Simulation summary

formula & space group & system & functional & formation energy of H_i⁺ at the VBM [eV] \\
\hline
lithium gallium niobium oxide Li13GaNb14O28 & P-3 & H at an interstitial site & r2SCAN, against HSE06's band edges & 1.39 \\
Ti6Al2O & Fm-3m & interstitial H & r2SCAN, against HSE06's band edges & -0.42 \\
Be2Si2C3 & P42/nmc & interstitial H & r2SCAN, against HSE06's band edges & 0.75 \\
GeS & Ama2 & interstitial H & r2SCAN+rVV10, against HSE06's band edges & 0.54 \\
Ag2CaSiSe4 & I222 & H at an interstitial site & r2SCAN+rVV10, against HSE06's band edges & 1.80 \\
palladium disulfide (PdS2) & C2/c & H at an interstitial site & r2SCAN+rVV10, against HSE06's band edges & 0.50 \\